Calculations on Ba2PdLi3Ga4 (P-4m2) with PBEsol yield an atomic volume of 22.3 A^3/atom.
Calculations on TaAl3 (Fm-3m) with HISS yield a D(E) averaged from about 0.2 eV below to about 0.2 eV above E_F of 0.783 states/eV per atom and an average Fermi velocity of 4.568 10⁵ m/s.
Calculations on CoPdSi4 (P4/mmm, no. 123) with LDA yield a D(E) averaged from about 0.2 eV below to about 0.2 eV above E_F of 0.208 states/eV per atom.
Calculations on URuGa5 (P4/mmm, no. 123) with HSE06 yield a net magnetization of 0.00 μ_B/atom.
Calculations on CaZn (Cmcm, no. 63) (shear strain of +3.6% between the [100] and [010] directions) with BEEF-vdW yield a D(E) averaged from about 0.2 eV below to about 0.2 eV above E_F of 0.832 states/eV per atom, an energy relative to the unstrained structure of 1.613 meV/atom and a shear stress component of 0.524 GPa.
With r2SCAN, we obtain for WCu7 (Fm-3m) (on the lattice of WRh7) a nearest-neighbor distance averaged over all atoms of 2.703 angstrom and an average Cu-site bond length (12 nearest neighbors) of 2.703 angstrom.
Calculations on LiAlSe2 (I-42d, no. 122) with HSE06 yield an atomic volume of 23.1 A^3/atom.
Calculations on FePt3Pd8 (P2/m, no. 10) with PBEsol yield a D(E) averaged from about 0.4 eV below to about 0.4 eV above E_F of 1.302 states/eV per atom, a degree of spin polarisation around E_F of -10.82 % and a largest on-site spin moment of 3.252 μ_B.
With MACE-MPA-0 (machine-learned potential), we obtain for infinite-layer LaNiO2 (uniaxial [001] strain of +1.6%) an energy relative to the unstrained structure of 1.347 meV/atom and a σ (uniaxial, tension positive) of 1.809 GPa.
Calculations on Al5P3As2 (C2, no. 5) with MACE-MPA-0+D3(BJ) (machine-learned potential) yield a lowest zone-center optical phonon frequency (negative if imaginary) of 125.4 cm^-1.
With LDA, we obtain for HfSnS3Se (Cm, no. 8) a D(E) averaged from about 0.2 eV below to about 0.2 eV above E_F of 0.182 states/eV per atom.
With HSE06, we obtain for BaPdS2 (Cmcm) (-3% biaxial strain in the (001) plane, other dimensions held) an effective mass of electrons of 0.49 m0.
With r2SCAN, we obtain for MgTaRuCu (P4_222, no. 93) a formation energy from the elements of -0.13 eV per atom.
With HSE06, we obtain for LaCo2Zn2 (I4/mmm) a theoretical energy band gap of 0.00 eV.
With optPBE-vdW, we obtain for Nb4MoGe3 (I4/mcm) a D(E) averaged from about 0.4 eV below to about 0.4 eV above E_F of 0.611 states/eV per atom.
Calculations on Co3AgCu2Au2 (R3m, no. 160) with EV93 yield a D(E) averaged from about 0.2 eV below to about 0.2 eV above E_F of 0.834 states/eV per atom, a degree of spin polarisation around E_F of -62.90 % and a largest on-site spin moment of 1.904 μ_B.